At the r2SCAN+rVV10 level, a free-standing (101) film of 5 cation layers cut from tetragonal (P42/nmc) HfO2 (indexed on a 3.6 × 3.6 × 5.2 Å cell, bare) (remark: not checked against measurements; it may have no barrier to the lower form; only metastable) shows a longitudinal surface stress along the 7.13 Å edge of the surface cell (negative if compressive) of 6.13 N/m, an in-plane surface stress normal to the 7.13 Å lattice vector (positive = tensile) of 5.30 N/m and an absolute shear surface stress along the 7.13 Å lattice vector of 0.01 N/m.